First-principles data

According to HSE06 on r2SCAN geometries, a Zn atom (bonded to 4 O at 1.88 to 2.06 Å) in a-In-Zn-O (cation ratio In:Zn = 1:1) (sample 4, generated by quenching, no defect introduced) (remark: such values missed their lab check; a learned potential made the glass) has a C_Q(⁶⁷Zn) of -32.5 MHz. At the r²SCAN level, a Zn atom (bonded to 4 O; 3.34 Å from the defect) at an O vacancy holding one H (charge +1; as H on metal; the missing O was bonded to 1 In and 2 Zn; nearest metals Zn at 1.9 Å, In at 2.0 Å, Zn at 2.0 Å, In at 3.2 Å and Zn at 3.3 Å) in a-In-Zn-O (cation ratio In:Zn = 1:2) (remark: such values missed their lab check; a learned potential made the glass) shows a C_Q(⁶⁷Zn) of 25.7 MHz and a η (EFG) of 0.64. According to HSE06 on r2SCAN geometries, a Zn atom (bonded to 4 O; 3.43 Å from the defect) at an O vacancy (charge +2; the missing O was bonded to 2 In and 2 Zn; nearest metals Zn at 2.4 Å, In at 2.4 Å, In at 2.4 Å, Zn at 2.9 Å and Zn at 3.4 Å) in amorphous In-Ga-Zn-O (In:Ga:Zn = 1:1:4) (remark: such values missed their lab check; a learned potential made the glass) has a C_Q(⁶⁷Zn) of 7.1 MHz. According to LAK on r2SCAN geometries, a Zn atom (bonded to 4 O at 1.93 to 2.11 Å) in amorphous InGaZnO4 of low density (5.53 g/cm³) (defect-free, quenched sample 6) (remark: such values missed their lab check; a learned potential made the glass) has a C_Q(⁶⁷Zn) of 26.1 MHz. According to HSE06 on r2SCAN geometries, a Zn atom (neighbours O at 1.92, 1.95 and 1.99 Å; H at 1.73 Å; nearest metal Zn at 2.98 Å; 1.73 Å from the defect) at an O vacancy holding one H (charge -1; as H on metal; the missing O was bonded to 1 In, 2 Ga and 1 Zn; nearest metals Zn at 1.8 Å, In at 2.2 Å, Ga at 2.4 Å, Ga at 3.1 Å and Zn at 3.4 Å) in amorphous In-Ga-Zn-O (In:Ga:Zn = 1:2:1) (remark: such values missed their lab check; a learned potential made the glass; it may ionize in a larger cell; metals trap two of the electrons, and in HSE06 such forms are almost never as stable as charge +1) has a C_Q(⁶⁷Zn) of -18.7 MHz and a η (EFG) of 0.53. At the LAK on r2SCAN geometries level, a Zn atom (bonded to 4 O; 3.20 Å from the defect) at an O vacancy holding one H (charge +1; as H on metal; the missing O was bonded to 2 In and 1 Zn; nearest metals In at 2.1 Å, In at 2.1 Å, Zn at 2.2 Å, In at 3.2 Å and Zn at 3.2 Å) in amorphous In-Ga-Zn-O (In:Ga:Zn = 5:1:3) (remark: such values missed their lab check; a learned potential made the glass) shows a C_Q(⁶⁷Zn) of -16.6 MHz. At the r2SCAN with semicore states level, a Zn atom (bonded to 5 O at 1.98 to 2.20 Å) in amorphous In-Ga-Zn oxide (In:Ga:Zn = 2:1:1) (defect-free, quenched sample 4) (remark: such values missed their lab check; a learned potential made the glass) shows a C_Q(⁶⁷Zn) of -19.7 MHz. According to r²SCAN, a Zn atom (bonded to 5 O; 3.59 Å from the defect) at an O vacancy holding one H (charge +1; as H on metal; the missing O was bonded to 3 In; nearest metals In at 2.1 Å, In at 2.2 Å, In at 2.4 Å, In at 3.1 Å and In at 3.2 Å) in amorphous In-Ga-Zn-O (In:Ga:Zn = 4:2:3) (remark: such values missed their lab check; a learned potential made the glass) has a C_Q(⁶⁷Zn) of 8.4 MHz and a η (EFG) of 0.21.